an O vacancy with added H near the interface of amorphous Al2O3 on amorphous SiO2, 2.1 Å into the amorphous Al2O3 from interface 1 / DFT-r2SCAN (remark: one site in one model; an unsure charge correction; a lower structure may be missing; not checked against measurements) / E_bind (> 0 if bound) relative to interstitial H 2.1 Å into amorphous Al2O3, E_F at mid-gap (a-Al2O3) 1.10 eV
zinc blende ZnO with Li on 4.17% of the cation sites and compensating vacancies on 2.08% of the O sites, stress-free, one quasi-random Zn46Li2O47 cell / HSE06 on r²SCAN+rVV10 geometries (remark: not checked against measurements) / E − E_wz 23.2 meV per formula unit
first intermediate in the aqueous cleavage of the Ti-O bond of Ti(OH)3-OTi(OH)3 (a cluster model of TiO2) by HF2⁻ with NH4⁺, 3 further explicit waters, etchant at 1 mol/L, its parts already together, a path on which the metal first binds the new group; at this point: with the bond whole and a new group other than water on the metal / B3LYP-D4/C-PCM / ∠(new ligand–central atom–leaving group) 102 degrees
amorphous phase of In-Ga-Zn-O with 2:1:3 cation stoichiometry, O atom (neighbours Zn at 1.94 Å (which has 4 O), Zn at 2.03 Å (4 O), In at 2.10 Å (6 O), Zn at 2.13 Å (4 O)), no defects, quench #2, broadening = 1 eV, energy calibrated to expt. ZnO peak / LAK with a full core hole on r²SCAN geometries (remark: not checked against measurements; a learned potential made the glass) / O K-edge absorption cross section at the 1st of 2 peaks 1.08 Mb / O K-edge absorption cross section at the 2nd of 2 peaks 0.41 Mb